Calculated properties

CaCoPt2Si2 (space group Cmmm) / r²SCAN / electric field gradient Vzz at Pt: -12.8 ×10²¹ V/m² / EFG asymmetry (Pt): 0.09
La2ScHfPt2 (space group Ibam) / r²SCAN / electric field gradient Vzz at La: 1.70 ×10²¹ V/m² / EFG asymmetry (La): 0.54 / unsigned quadrupole coupling constant (QCC) of La: 8.47 MHz / maximum lanthanum nuclear quadrupole resonance (NQR) frequency: 1.76 MHz
Sn4PtPdLa2 (space group Pm) / r²SCAN / electric field gradient Vzz at Pt: -4.16 ×10²¹ V/m² / EFG asymmetry (Pt): 0.39
AuPtBa4 (space group P4/mmm) / r²SCAN / electric field gradient Vzz at Pt: -1.81 ×10²¹ V/m² / EFG asymmetry (Pt): 0.00